DFT results

crystal; symmetry; method; result
RhSbTe; Pca21; DFT-r2SCAN; "stiffness coefficient c11 236 GPa; stiffness coefficient c12 51.5 GPa; stiffness coefficient c13 52.0 GPa; stiffness coefficient c22 233 GPa; stiffness coefficient c23 50.5 GPa; stiffness coefficient c33 237 GPa"
YLa2Si2; P4/mbm; DFT-r2SCAN; "unscreened free-carrier plasma energy ħω_p 1.99 eV; minimum principal-axis bare plasma energy ħω_p,min 1.89 eV; lowest-energy plasmon 13.19 eV; αs (opaque sample) 49 %; daylight transmission at 10 nm thickness 28 %; hyperbolic bandwidth 0.00 eV"
CrLi6H8; Fm-3m; DFT-r2SCAN; "R(450 nm) 10 %; R(550 nm) 10 %; R(633 nm) 7 %; R(650 nm) 7 %"
Cs2C2; P-62m; DFT-r2SCAN; volume 31.9 A^3/atom
Au2CuPd2; C2/m; DFT-r2SCAN; resistivity–mean free path product along the worst axis 13.2 ×10⁻¹⁶ Ω m²
K10Se4S; I4/m; r2SCAN+rVV10; "shortest K–S bond length 3.22 Å; shortest K–Se bond length 3.29 Å"
MnCo2O6; Cmce; r2SCAN+U+rVV10; "mean local plus induced spin moment per Co atom 1 Bohr magnetons; mean local plus induced spin moment per Mn atom 3 Bohr magnetons"
RhCdAgF6; P4_2nm; DFT-r2SCAN; "conduction-band effective mass parallel to the ab plane 1.2 m_0; me* along c 5.2 m_0"